* C8H24Cl6N2Re (space group Fm-3m, no. 225): r²SCAN+rVV10 computed band gap 2.2 eV
* elpasolite cesium sodium scandium chloride: HSE06 computed band gap 5.5 eV
* Ag3(SeO4)F (space group P-43m): HSE06 computed band gap 2.0 eV
* Sc2FeNiC (space group P4/mmm, no. 123): r²SCAN computed band gap 0.0 eV
* Tl2GeIBr3 (space group I4mm, no. 107): HSE06 computed band gap 1.4 eV
* YScPd2Al4 (space group Amm2, no. 38): r²SCAN computed band gap 0.0 eV
* C10H12N6O (space group C2/c, no. 15): HSE06 computed band gap 2.6 eV
* RbVS3 (space group Cmc21): HSE06 computed band gap 1.4 eV
* Nb2PtS6 (space group C2/m): r²SCAN+rVV10 computed band gap 0.0 eV
* Ag5F8 (space group C2/m): HSE06 computed band gap 0.0 eV
* Ce5YP6 (space group C2/m, no. 12): r²SCAN computed band gap 0.0 eV
* Rb2MgU2S6 (space group C2/m, no. 12): HSE06 computed band gap 2.3 eV
* Gd2Pd6Si (space group R-3m, no. 166): r²SCAN computed band gap 0.0 eV
* V2Rh9Cu (space group P4/mmm, no. 123): r²SCAN computed band gap 0.0 eV
* CsAcSeS (space group R3m, no. 160): HSE06 computed band gap 3.5 eV
* C6H6Li2O6 (space group C2/m, no. 12): HSE06 computed band gap 2.4 eV
* Ba3WN3 (space group P63/m): HSE06 computed band gap 0.0 eV
* Ag3PdSc3O8 (space group C2/m, no. 12): HSE06 computed band gap 2.2 eV
* RaSrI4 (space group R-3m, no. 166): HSE06 computed band gap 4.3 eV
* Rb2Pb(OH)6 (space group R-3): r²SCAN computed band gap 2.8 eV
* DyBi2O4Cl (space group P4/mmm, no. 123): HSE06 (remark: 4f levels left out) computed band gap 2.4 eV
* Am2TaVO6 (space group P2_1/c, no. 14): HSE06 computed band gap 0.2 eV
* Ag8Zn2Ga (space group C2/m, no. 12): r²SCAN computed band gap 0.0 eV
* Cs3KTh2S6 (space group C2/m): HSE06 computed band gap 2.9 eV
* Sc2FeSi2 (space group C2/m): HSE06 computed band gap 0.0 eV
* C5H4ClN3O2 (space group Pnma, no. 62): r²SCAN+rVV10 computed band gap 2.6 eV
* La2AgCuO2S2 (space group P-4m2, no. 115): HSE06 computed band gap 2.6 eV
* CaVP4O12 (space group C2/c): HSE06 computed band gap 4.0 eV
* BiNpF (space group C2/m, no. 12): HSE06 computed band gap 0.0 eV
* Ba2(CN2)ICl (space group Cm, no. 8): r²SCAN+rVV10 computed band gap 4.3 eV
* ordered Ba0.25Ca0.75S (space group P6_3/mmc, no. 194): HSE06 computed band gap 3.1 eV
* KUI6 (space group C2/m, no. 12): r²SCAN+rVV10 computed band gap 1.1 eV